DFT results

Task: estimate the r²SCAN result for ThHf<sub>3</sub>O<sub>8</sub> (P1, triclinic).
Answer: ΔH<sub>f</sub> -3.83 eV per atom

Task: estimate the r²SCAN result for TiTaCAs (P-3m1).
Answer: ΔH<sub>f</sub> -0.88 eV per atom

Q: What does r²SCAN give for K<sub>2</sub>Sr(CO<sub>3</sub>)<sub>2</sub> (R-3m, rhombohedral)?
A: The ΔH<sub>f</sub> is -2.15 eV per atom.

Q: What does r²SCAN give for LiCa<sub>3</sub>NbN<sub>4</sub> (C2/c, monoclinic)?
A: The ΔH<sub>f</sub> is -1.21 eV per atom.

Task: estimate the HSE06+D3 result for Tl<sub>2</sub>O (P6<sub>3</sub>/mmc, hexagonal).
Answer: ΔH<sub>f</sub> -0.45 eV per atom
When Tl2O (R-3m) is measured, the formation enthalpy is -43.18 kcal/mol (298 K).

Q: What does HSE06+D3 give for AlHS (P3m1, trigonal)?
A: The ΔH<sub>f</sub> is -0.62 eV per atom.

Task: estimate the r²SCAN result for LiBe<sub>2</sub>BS<sub>4</sub> (Pmn2<sub>1</sub>, orthorhombic).
Answer: ΔH<sub>f</sub> -1.05 eV per atom

Q: What does r2SCAN+rVV10 give for TaNbTe2I2 (C2/m)?
A: The ΔH<sub>f</sub> is -0.54 eV per atom.